Simulation summary

Compound & Case & Theory & Remark & Result \\
\hline
germanium vacancy close to the interface between SiO$_2$ and Si$_{0.75}$Ge$_{0.25}$(110) strained to the Si lattice constant & 2.8 Å into the Si$_{0.75}$Ge$_{0.25}$ from interface 1, site bonded to 4 Si & HISS & one site in one model; one charge is only metastable; a nearby site is lower; a lower state of another sort isn't counted; includes a wider rearrangement of the stack; not converged with the cell's size; the same calculation in HSE06 missed its lab check & +1/0 CTL relative to the Si$_{0.75}$Ge$_{0.25}$ VBM -0.37 eV \\
interstitial H near the interface of pseudomorphic Si on Si0.75Ge0.25(001) & 2.7 Å into the Si0.75Ge0.25 from interface 1, bonded to 2 Si at charge +1, bonded to 1 Si at charge -1 & HSE06 & one site in one model; this method missed its lab check & +1/-1 CTL relative to the Si$_{0.75}$Ge$_{0.25}$ VBM 0.58 eV; distance below the Si$_{0.75}$Ge$_{0.25}$ CBM of the Fermi level at which charge states +1 and -1 have equal formation energy 0.43 eV; E$_t$ − E$_v$ (+1/-1), Si 0.74 eV; E$_c$ − E(+1/-1), Si 0.24 eV \\
interstitial H near the interface of HfO2/SiO2 on Si0.75Ge0.25(001) strained to Si & 3.7 Å into the Si0.75Ge0.25 from interface 1, the upper (001) face of Si0.75Ge0.25 against SiO2, bonded to 2 Si at charge +1, bonded to 1 Si at charge -1 & HISS & one site in one model; the same calculation in HSE06 missed its lab check & +1/0 CTL relative to the Si$_{0.75}$Ge$_{0.25}$ VBM 0.75 eV; 0/-1 CTL relative to the Si$_{0.75}$Ge$_{0.25}$ VBM 0.84 eV \\